We ran r2SCAN+U on tetragonal Cs2UI2Br4 (space group I4/mmm) and found that its field gradient Vzz (Cs) is 1.62 ×10²¹ V/m², its field gradient's asymmetry (Cs) is 0.00, its quadrupole coupling size (Cs) is 0.135 MHz, its highest NQR line (Cs) is 0.029 MHz, its field gradient Vzz (I) is 10.4 ×10²¹ V/m² and its field gradient's asymmetry (I) is 0.00.
When tetragonal La2MgNi4Si3 (space group P-4m2) is calculated with r²SCAN, the electrons per atom (filled shells, La 5d) is 2.4, the band centre from the Fermi level (filled shells, La 5d) is -2.67 eV, the electrons per atom (filled shells, La 4f) is 0.2, the band centre from the Fermi level (filled shells, La 4f) is -1.82 eV, the electrons per atom (filled shells, Ni 3d) is 8.9 and the band centre from the Fermi level (filled shells, Ni 3d) is -2.01 eV.